Calculations on CeNpPSe in R3m with DFT (r2SCAN) yield a volume of 25.8 Å³/atom. With DFT (r2SCAN), we obtain for the La-Rh-Ga compound LaRh2Ga in R-3m a volume of 19.6 Å³/atom. With DFT (r2SCAN), we obtain for the Ba-Mg-Ga compound BaMgGa2 in Pnma a volume of 27.2 Å³/atom. With DFT (r2SCAN), we obtain for SrPt4B4 in I4/m a volume of 13.8 Å³/atom. With r²SCAN+rVV10, we obtain for sodium copper zirconium chloride (NaCuZrCl6) in P-31c a volume of 23.5 Å³/atom. With DFT (r2SCAN), we obtain for TaW2MnB4 in Pmm2 a volume of 10.2 Å³/atom. Calculations on praseodymium cobalt titanium oxide (Pr2CoTiO6) in P2_1/c with r²SCAN+U yield a volume of 12.2 Å³/atom. Calculations on the Hf-Mn-Fe compound Hf3MnFe8 in R3m with DFT (r2SCAN) yield a volume of 14.0 Å³/atom. Calculations on CrRhBr6 in C2 with r²SCAN+U+rVV10 yield a volume of 26.2 Å³/atom. Calculations on lithium gallium tin selenide (LiGaSnSe4) in I-4 with r²SCAN+rVV10 yield a volume of 26.1 Å³/atom. With r²SCAN+U+rVV10, we obtain for NaTlMoCl6 in P-31c a volume of 29.1 Å³/atom. With DFT (r2SCAN), we obtain for the Gd-Ir compound Gd3Ir in Pnma a volume of 28.0 Å³/atom. Calculations on the Zr-Ga-Al compound Zr2Ga2Al in C2/m with DFT (r2SCAN) yield a volume of 18.3 Å³/atom. With r²SCAN+rVV10, we obtain for thallium gold indium bromide (Tl2AuInBr6) in P1 a volume of 30.9 Å³/atom. Calculations on Ni4Zn5Ga in C2/m with DFT (r2SCAN) yield a volume of 13.0 Å³/atom. Calculations on Ba2Pt6ZnB in R-3m with DFT (r2SCAN) yield a volume of 19.5 Å³/atom.